Simulation summary

Crystal  Space group  System  Method  Remark  Result
Sn2Zn3As2O2  #139  -  SevenNet-0 (machine-learned potential)  -  E_form -0.5 eV/atom
GeZr2O6  C222  -  optB88-vdW  doubtful: it includes the strain energy of another functional's geometry  E_form -2.8 eV/atom
Cd3Pr  #166  -  LDA  -  maximum atom-resolved spin moment 2.211 Bohr magnetons
ordered Ge0.5Si0.5O2  #14  +1.5% uniaxial strain parallel to [001]  PBE+D3  -  effective mass of electrons 0.35 m_0